DFT results

BaCoZnGa2 (P4/mmm) / r²SCAN / formation energy -0.29 eV/atom